* NiGe4 in P4/mmm: r2SCAN+rVV10 Ni–Ge nearest-neighbor distance 2.45 Å
* La2CuGa in P4/mmm: r²SCAN volume 25.6 A^3/atom
* Cs2CrCl5·4H2O in C2/c: r2SCAN+U C11 19.9 GPa, C12 10.2 GPa, C13 7.8 GPa, C22 27.2 GPa, C23 12.1 GPa, C33 27.0 GPa
* Sr2Rh in Pnma: r²SCAN N(EF) 0.59 per eV per atom
* Sc2Zn3Al in P63/mmc: r²SCAN (remark: metallic, and in good metals electrons carry most of the heat) K/μ 1.43, speed of longitudinal sound waves 5.89 km/s, transverse sound velocity 3.54 km/s, average speed of sound 3.92 km/s, Debye temperature 455 K, lower limit of lattice thermal conductivity 1.1 W m⁻¹ K⁻¹
* Y5Rh4Au in P4/mmm: r²SCAN wavelength of the dip in R(λ) 490 nm, reflectance at the dip 33 %
* Ni3In2Te2 in R-3m: r²SCAN C11 112 GPa, C12 51.6 GPa, C13 49.4 GPa, C33 91.7 GPa, C44 46.5 GPa, C14 -18.7 GPa
* Ba8RhPd2In in P2/m: r²SCAN local magnetic moment on In 0.10 μB
* HfZrFe2Ir2Al2 in P-4m2, Ir-193 Moessbauer spectrometry: r²SCAN isomer shift at Ir nuclei with respect to a metallic Ir absorber 0.82 mm/s
* Sr2CaRh4As3 in P-4m2: r²SCAN occupation n_4d per Rh atom 8.6, normalized first moment of the occupied Rh 4d projected density of states about EF -2.41 eV, occupation n_4s per As atom 1.6, normalized first moment of the occupied As 4s projected density of states about EF -11.64 eV, occupation n_4p per As atom 3.9, normalized first moment of the occupied As 4p projected density of states about EF -3.87 eV
* Y4Zn2In5 in P2/m: r²SCAN N(EF) 0.62 per eV per atom
* Hf6NiBi2 in P-62m: r²SCAN imaginary part of the interband dielectric function at 3 eV 13, imaginary part of the interband dielectric function at 5 eV 11
* MoOCl4 in P-1: r2SCAN + SOC valence-band spin splitting 0.00 meV, valence-band spin-splitting coefficient α 0.00 eV Å, conduction-band spin splitting 0.00 meV, k-linear conduction-band spin-splitting coefficient 0.00 eV Å
* Na2BaThF8 in C2: r2SCAN shifted to the HSE06 gap refractive index at 589 nm at 5° to the c axis 1.46, refractive index (589 nm, nearly ⊥ bc plane) 1.47, refractive index at 589 nm for light polarized along b 1.48
* VMnFe2 in F-43m: r²SCAN wavelength of the dip in R(λ) 390 nm, reflectance at the dip 50 %
* La6BiAs2Se3 in C2/m: r2SCAN+rVV10 formation enthalpy -1.98 eV/atom
* RbFe2Br6 in C2: r2SCAN+U+rVV10 occupation n_4p per Rb atom 6.0, DOS-weighted average of E − E_VBM over occupied Rb 4p states -9.84 eV, occupation n_3d per Fe atom 6.1, DOS-weighted average of E − E_VBM over occupied Fe 3d states -4.73 eV, occupation n_4p per Br atom 5.5, DOS-weighted average of E − E_VBM over occupied Br 4p states -2.02 eV
* InCrF3 in C2/m: r2SCAN+U+rVV10 electron effective mass m* 0.30 mₑ
* Hf2ZrIrCu2Al3 in Amm2: r²SCAN occupation n_3d per Cu atom 9.6, normalized first moment of the occupied Cu 3d projected density of states about EF -3.54 eV, occupation n_3p per Al atom 2.5, normalized first moment of the occupied Al 3p projected density of states about EF -3.08 eV
* PdRhTe in Pnma: r²SCAN volume 18.2 A^3/atom
* LaAgZnGa2 in I-4m2: r²SCAN magnitude of e²qQ/h at the Ga site 8.36 MHz, highest zero-field quadrupole resonance frequency of the Ga nuclei 4.19 MHz
* EuRhH5 in P212121: r²SCAN Rh–H nearest-neighbor distance 1.60 Å, Eu–H nearest-neighbor distance 2.36 Å
* K2LiRuF6 in I4/mmm: r²SCAN hull distance 0.0 meV/atom, cohesive energy per atom 4.17 eV/atom, ρ 3.82 g/cm³
* Y3MgAlS7 in P63: r²SCAN energy offset between the first and second valence bands 0.00 eV